DFT results

zinc-blende ZnS, silver at the zinc position next to a sulfur vacancy defect, charge -1
functional: r2SCAN
remark: such values missed their lab check, which had only other elements
mean initial-state Zn 2p binding energy shift of 3 atoms at 2.6 Å from the defect centre, relative to the pristine crystal: -0.22 eV
mean initial-state S 2p binding energy shift of 3 atoms at 2.8 Å from the defect centre, relative to the pristine crystal: -0.80 eV
mean initial-state S 2p binding energy shift of 3 atoms at 3.9 Å from the defect centre, relative to the pristine crystal: -0.37 eV
mean initial-state Zn 2p binding energy shift of 5 atoms at 3.9 Å from the defect centre, relative to the pristine crystal: -0.48 eV
mean initial-state Zn 2p binding energy shift of 3 atoms at 4.7 Å from the defect centre, relative to the pristine crystal: -0.43 eV
mean initial-state S 2p binding energy shift of 3 atoms at 4.7 Å from the defect centre, relative to the pristine crystal: -0.29 eV

otherwise H-covered Si(001)-2×1 with rebonded SB steps, reaction SnH4(g) → SnH3* + H* (dissociative adsorption) at the two atoms of the upper terrace's last dimer (bare Si and bare Si), 4.73 nm² cell
functional: r2SCAN+rVV10
remark: not checked against measurements
E_ads before reaction (negative = bound): -0.38 eV
E_rxn (product vs. separated reactants): -2.56 eV

SiH3–H bond-breaking step SiH4* → SiH3* + H* on Si-terminated NiSi2(111) with 5.2 CH2CHCH2 nm⁻² preadsorbed, 1.15 nm² cell
functional: r2SCAN+rVV10//rev-vdW-DF2
remark: the same calculation in rev-vdW-DF2 missed its lab check on clean surfaces' barriers; the layer has a lower arrangement that the search missed; the surface itself rearranges; the search may have missed a lower arrangement of the layer; it binds differently on the clean surface
ΔE_TS relative to the clean surface (gas-phase reference for both): 0.59 eV

a-HfO2 on monolayer WSe2, Hf atom (bonded to 6 O at 2.01 to 2.18 Å; 2.2 Å from the defect's centre; 6.0 Å into the amorphous HfO2 from the interface) at an O vacancy (charge +2; 6.4 Å into the amorphous HfO2 from the interface) in a stack
functional: HSE06 ΔSCF on HSE06+D3(BJ) geometries
remark: atoms' shifts narrowly missed their lab check; one small model of the interface; includes a wider rearrangement of the stack; an unsure alignment; atoms move off their sites; the defect has rebonded away from its first site; the frozen core made Hf's shifts 21% too large in test molecules
Hf 4f core-level shift with respect to the mean binding energy in the interior of a-HfO2 without the defect: 0.19 eV

Ti3SiC2 (space group No. 194), niobium diffusing by the vacancy mechanism, on Si's site, paired with a vacancy of Si
functional: r2SCAN
remark: not checked against measurements; activation energies built on it missed their lab check
activation energy for migration within the (001) plane: 1.14 eV
highest transition-state energy among the impurity hops, referenced to the ground-state impurity–vacancy complex: 1.14 eV

amorphous WO3, one N2 molecule, at one cell's bottleneck, centred 2.89 Å from the nearest atom of the undisturbed glass, closest contact N to O 3.00 Å
functional: PBE0-D3(BJ) on r2SCAN+rVV10 geometries
remark: not checked against measurements; a learned potential made the glass; its cells are open ones, with large voids; what the saddle joins is unconfirmed; a lower path may be missing; the top is approximate, as no saddle converged
permeation barrier (highest point on the lowest-barrier path through the glass, relative to the free gas): -0.16 eV

o-HfO2 (space group No. 29), magnesium at the hafnium position next to titanium at the hafnium position, in its lowest form at each charge
functional: r2SCAN
remark: not checked against measurements
V_rel (q = -2, E_F = VBM): -1.2 Å^3
relaxation volume (charge state -2, electron reservoir at the CBM): -4.7 Å^3
gradient of formation energy against tensile biaxial strain, (001) plane, charge -2, p-type limit (E_F at VBM): 55 meV/%
dE^f/dε under [100] uniaxial tension, charge state -2, E_F = E_V: 38 meV/%

amorphous Ga-Zn-O with Ga:Zn = 1:5, O atom (neighbours Ga at 1.85 Å (which has 4 O), Zn at 1.94 Å (4 O), Zn at 1.99 Å (4 O); 2.36 Å from the defect) at an O vacancy (charge +2; the missing O was bonded to 1 Ga and 2 Zn; nearest metals Zn at 2.0 Å, Zn at 2.7 Å, Ga at 2.7 Å, Zn at 2.8 Å and Zn at 3.0 Å), 1 eV broadening, energy scale calibrated to ZnO's measured peak
functional: r2SCAN with half a core hole
remark: not checked against measurements; a learned potential made the glass; includes a lasting rearrangement of the glass
O K-edge XAS peak cross-section (1st of 3 peaks): 0.82 Mb
O K-edge XAS peak cross-section (peak 2 of 3): 0.99 Mb
absolute height of the 3rd of 3 oxygen K-edge absorption peaks: 0.67 Mb

InGaZnO4 (space group No. 10), rhenium at the gallium position, Ga and Zn ordered in rows, charge +1, spin 3/2, about C1 symmetry, nucleus: Ga with 4 O at 1.88 to 1.92 Å, 3.18 Å from the atom with the most spin
functional: DD-PBE0 on HSE06 geometries
remark: the isotropic part lacks core polarization
Fermi contact term for ⁶⁹Ga: 49.7 MHz
anisotropic part (A∥ − a_iso)/2 of the ⁶⁹Ga hyperfine interaction: 1.67 MHz

AlN, titanium at the aluminum position next to zirconium at the aluminum position, charge +1, spin 1/2, about Cs symmetry, nucleus: Ti with 4 N at 1.94 to 2.07 Å, part of the defect and with the most spin
functional: HSE06
remark: transition-metal guests' couplings missed their lab check; much of the isotropic part may be the PAW potential's error; the orbital term is left out, and may be large
⁴⁷Ti hyperfine matrix eigenvalue with the smallest absolute value: 14.7 MHz
principal value of A(⁴⁷Ti) with the second-largest magnitude: 28.2 MHz
⁴⁷Ti hyperfine matrix eigenvalue with the largest absolute value: 64.3 MHz
core correction A_1c to the isotropic ⁴⁷Ti HFCC: 50.3 MHz

a single Pb adatom on Cu(111)
functional: PBEsol
remark: the same calculation in r2SCAN+rVV10 missed its lab check on metal adatoms
adatom adsorption energy E_ads (gas-phase atom as zero, negative if bound): -3.519 eV

W diffusion along the Σ5 (001) twist grain boundary in bcc Mo
functional: PBEsol
remark: the same calculation in r2SCAN missed its lab check
relative energy of substitutional W, referenced to the most stable W state there: 0.00 eV
relative stability of the W_Mo–V_Mo pair (energy above the most stable W state there): 1.58 eV
E(W interstitial or interstitialcy) − E(most stable W state there): 2.05 eV

single palladium atom on the (100) face of platinum
functional: transition-state theory on RPBE with r2SCAN+rVV10's prefactor
remark: the same calculation in r2SCAN+rVV10 missed its lab check on barriers
k_hop per path along the easiest direction (T = 25 °C): 1.6 s⁻¹
k_hop per path along the easiest direction (T = 100 °C): 460 s⁻¹
k_hop per path along the easiest direction (T = 250 °C): 290000 s⁻¹
k_hop per path along the easiest direction (T = 400 °C): 1e+07 s⁻¹

cobalt (0001) surface, bare before adsorption, with 14.3 × 10¹⁴ Cl atoms/cm² adsorbed, 0.63 nm² cell
functional: r2SCAN+rVV10
remark: a rebuilt layer, which a real surface needn't reach; this method missed its lab check on level shifts
electronic work function: 6.78 eV
work function change relative to the unmodified surface: 1.71 eV

a-InGaZnO (In:Ga:Zn = 2:1:3), O atom (neighbours Zn at 1.91 Å (which has 4 O), Zn at 1.91 Å (4 O), Zn at 1.96 Å (4 O), Zn at 2.30 Å (5 O); 2.58 Å from the defect) at an O vacancy (charge +2; the missing O was bonded to 1 In and 2 Zn; nearest metals Zn at 2.2 Å, Zn at 2.3 Å, In at 2.4 Å, Zn at 3.1 Å and In at 3.1 Å), 1 eV broadening, energy scale calibrated to ZnO's measured peak
functional: LAK with a full core hole on r2SCAN geometries
remark: such values missed their lab check; a learned potential made the glass
X-ray absorption onset E_onset at the O K edge (0.25 Mb criterion): 530.89 eV
center of gravity of the O K-edge absorption from 528 to 548 eV: 538.69 eV
photon energy of the 1st of 3 absorption maxima at the oxygen K edge: 534.7 eV
energy position of oxygen K-edge XANES peak 2 of 3: 537.4 eV
energy of the 3rd of 3 absorption maxima at the oxygen K edge: 542.3 eV

decomposition of adsorbed Rh(CH2CHCH2)3 to adsorbed Rh(CH2CHCH2)2 and adsorbed CH2CHCH2 on Rh(211) with 7.9 preadsorbed O atoms per nm², 1.78 nm² cell
functional: rev-vdW-DF2
remark: this method missed its lab check on clean surfaces' barriers
barrier height from the adsorbed reactant to the transition state: 0.29 eV
TS energy vs. gas-phase reactant: -1.65 eV

anatase TiO2 (space group I41/amd), Mg on Ti's site next to interstitial H, charge 0, spin 1/2, about Cs symmetry
functional: PBEsol on HSE06 geometries
remark: this charge is never the stable one
total spin-up minus spin-down population of the H atoms: 0.00 electrons
total spin-up minus spin-down population of the Mg atoms: 0.00 electrons
total spin-up minus spin-down population of the O atoms: 1.06 electrons
total spin-up minus spin-down population of the Ti atoms: -0.06 electrons

V_O–H complex near the a-La2O3/a-SiO2 interface, 1.8 Å into the amorphous La2O3 from interface 1
functional: HSE06
remark: one site in one model; the defect moves or rebonds away from this site; a lower structure may be missing; the passivant doesn't stay bonded at the defect; includes a wider rearrangement of the stack; an unsure charge correction; not checked against measurements
H binding energy relative to interstitial H 5.5 Å into a-La2O3, positive if bound, E_F at the VBM of a-La2O3: -0.51 eV
hydrogen binding energy with respect to interstitial H 5.5 Å into amorphous La2O3 (positive = bound), Fermi level in the middle of the amorphous La2O3 band gap: -0.25 eV

the aqueous cleavage of the Sc-N bond of ScF2(H2O)-NHSc(OH)2(H2O) (a cluster model of ScN) by H2O2 (keeping its O-O bond), 3 further explicit waters, etchant at 1 mol/L, a path on which the metal first binds the new group
functional: LC-ωPBE-D3(BJ)/SMD//B3LYP-D4
remark: this method missed its lab check; the metal has fewer neighbors than in many solids, so may react far more easily than its film; the metal may hold too few waters; ωB97M-V's barriers on metals are below measured ones; forms with a further bridge, which can be much lower, were left out
ΔG‡ at 25 °C (maximum rise in G from the reactants or any prior minimum): 43.9 kJ/mol
log10 of the reaction rate per bond in 1/s from the Eyring equation at 25 °C with 1 M etchant: 5.1

a-InGaZnO (In:Ga:Zn = 1:1:4), O atom (bonded to 1 In and 2 Zn at 1.92 to 2.06 Å), defect-free, quenched sample 5
functional: HSE06 on r2SCAN geometries
remark: such values missed their lab check; a learned potential made the glass
¹⁷O QCC (C_Q): 4.01 MHz

free-standing rock-salt (Fm-3m) MgO(100) slab with 8 cation layers, 2×2 cell, with 4 HF taken up on each face per 35 Å² cell
functional: r2SCAN+rVV10
remark: not checked against measurements; sensitive to the arrangement of H; the k-mesh can miss a band edge
ionization energy averaged over both surfaces: 5.52 eV
electron affinity referenced to the mean vacuum level of the two surfaces: 1.14 eV
computed band gap (counting any surface states): 4.38 eV

diffusion of the pair of substitutional S and a vacancy on Si sites along the coincidence interface of Si-terminated NiSi2(111) with O-terminated α-quartz SiO2(0001), matched at 7:4 surface cells, rotated by 19.1°, SiO2 strained by 2.4% and 2.4%
functional: PBEsol
remark: the same calculation in r2SCAN missed its lab check; an idealized interface; metastable, as the host can rebuild around the defect
E_seg relative to the same defect in bulk NiSi2 (negative = bound): -1.37 eV

gaseous PtCl2(PMe3), name: dichloro(trimethylphosphine)platinum
functional: ωB97X-D3(BJ)
Pt partial atomic charge (Hirshfeld): 0.21 e
Hirshfeld q_min(Cl): -0.33 e
most positive Hirshfeld charge on a single Cl atom: -0.32 e
total Hirshfeld charge on trimethylphosphine (PMe3): 0.44 e

monoclinic ZrO2 (space group No. 14), nickel at the zirconium position, charge +1, spin 1/2, about C1 symmetry, nucleus: Ni with 6 O at 1.84 to 2.05 Å, part of the defect, 1.93 Å from the atom with the most spin
functional: r2SCAN on HSE06 geometries
remark: a lower, rearranged state exists
site spin magnetisation (Voronoi-cell integration): -0.005 electrons